Within PET-MAD-S 1.6 (machine-learned potential), AgAlClBr3 (P1) is found to have a formation energy per atom of -1.2 eV atom⁻¹.
intermetallic Mg6Pd8ZnCd (Cmmm) was studied in DFT-PBEsol, where its formation energy per atom equals -0.7 eV atom⁻¹.
Within DFT (r2SCAN), KSnS2 (potassium tin sulfide) (R-3m) is found to have a formation energy per atom of -0.8 eV atom⁻¹.
Within WC, HfTaVN3 (hafnium tantalum vanadium nitride) (P3m1) is found to have a formation energy per atom of -1.6 eV atom⁻¹.
Within BEEF-vdW, P3S2Se4Sn6 (C2/m) is found to have a formation energy per atom of -0.2 eV atom⁻¹.
BaLaNSe (Pca21) was studied in r2SCAN+D4 (remark: doubtful: it includes the strain energy of another functional's geometry), where its formation energy per atom equals -1.9 eV atom⁻¹.
Within hybrid DFT (HSE06), intermetallic FePt2Co (Pmmm) is found to have a formation energy per atom of -0.6 eV atom⁻¹.
Within hybrid DFT (HSE06), Ti5Pt3 (P-4m2) (remark: doubtful: it includes the strain energy of another functional's geometry) is found to have a formation energy per atom of -0.9 eV atom⁻¹.
MoNi2Si2 (molybdenum nickel silicide) (I4/mmm) was studied in DFT-PBEsol, where its formation energy per atom equals -0.4 eV atom⁻¹.
Within SevenNet-0 (machine-learned potential), CuLiMgSSiTe3 (P1) is found to have a formation energy per atom of -0.6 eV atom⁻¹.
Mg2SnBeSe4 (magnesium tin beryllium selenide) (C2/m) was studied in DFT (r2SCAN), where its formation energy per atom equals -0.8 eV atom⁻¹.
Hf3SSe2Te3 (P3m1) was studied in PET-OMat-S (machine-learned potential) (remark: doubtful: it includes the strain energy of another functional's geometry), where its formation energy per atom equals -1.1 eV atom⁻¹.
intermetallic MnRh5Co2 (I4/mmm) was studied in MACE-MPA-0 (machine-learned potential), where its formation energy per atom equals 0.0 eV atom⁻¹.
Within DFT (r2SCAN), intermetallic LaNiCoSn2 (P4/nmm) is found to have a formation energy per atom of -0.5 eV atom⁻¹.
Within MACE-MPA-0 (machine-learned potential), Sr3Mg2Sb4 (strontium magnesium antimonide) (C2/m) is found to have a formation energy per atom of -0.8 eV atom⁻¹.
Within DFT (r2SCAN), C4SiTa2Ti (P3m1) (ordered, space group P3m1, 10% unlike pairs) is found to have a formation energy per atom of -0.2 eV atom⁻¹.
Co2Ni3Si10 (cobalt nickel silicide) (Immm) was studied in DFT (LDA) (remark: doubtful: it includes the strain energy of another functional's geometry), where its formation energy per atom equals -0.5 eV atom⁻¹.
SrPb5Te6 (strontium lead telluride) (C2/m) was studied in PET-OMat-S (machine-learned potential), where its formation energy per atom equals -0.6 eV atom⁻¹.
Within DFT (LDA), S4SiSr2 (Ama2) (remark: doubtful: it includes the strain energy of another functional's geometry) is found to have a formation energy per atom of -1.7 eV atom⁻¹.
Hf2Pt6C (hafnium platinum carbide) (Fm-3m) was studied in hybrid DFT (HSE06) (remark: doubtful: it includes the strain energy of another functional's geometry), where its formation energy per atom equals -0.6 eV atom⁻¹.
Within DFT-PBEsol, Cl4I2K2Sn (I4/mmm) is found to have a formation energy per atom of -1.3 eV atom⁻¹.
Ge2Se2TiZr (P4mm) was studied in revTPSS, where its formation energy per atom equals -1.0 eV atom⁻¹.
Within vdW-DF2, intermetallic WCu6Ti5 (Cmmm) (remark: doubtful: it includes the strain energy of another functional's geometry) is found to have a formation energy per atom of 0.1 eV atom⁻¹.
Within PET-OMat-S (machine-learned potential), VRuCoIn (P4mm) is found to have a formation energy per atom of -0.1 eV atom⁻¹.
Experiment gives NbS2 (phase not stated) a formation enthalpy of -356 kJ/mol, or -1.23 eV/atom (298.15 K). NbS2 (R-3m) was studied in r2SCAN+D3(BJ), where its formation energy per atom equals -1.2 eV atom⁻¹.
Within DFT-PBEsol, intermetallic Ni2Ti3Cu3Al2 (Pm) (remark: doubtful: it relaxed to a cell whose proportions differ from the given one's by over 8%) is found to have a formation energy per atom of -0.2 eV atom⁻¹.
Within DFT (r2SCAN), AlCuScSe2Te2 (C2) is found to have a formation energy per atom of -0.8 eV atom⁻¹.
Cd2WNbN4 (cadmium tungsten niobium nitride) (P-6m2) was studied in PET-OMat-S (machine-learned potential), where its formation energy per atom equals -0.1 eV atom⁻¹.
Ge2In2S5 (P-3m1) was studied in hybrid DFT (HSE06) (remark: doubtful: it includes the strain energy of another functional's geometry), where its formation energy per atom equals -0.4 eV atom⁻¹.
As measured, PbTiO3 (macedonite, P4mm) has a formation enthalpy of -1198.7 kJ/mol, or -2.4847 eV/atom (298.15 K). Within DFT (r2SCAN), PTO (Amm2) is found to have a formation energy per atom of -2.6 eV atom⁻¹.
Within r2SCAN+rVV10, CGe2Si (P3m1) is found to have a formation energy per atom of 1.0 eV atom⁻¹.
Within PET-OMat-S (machine-learned potential), CeCu2P2 (cerium copper phosphide) (I4/mmm) is found to have a formation energy per atom of -0.7 eV atom⁻¹.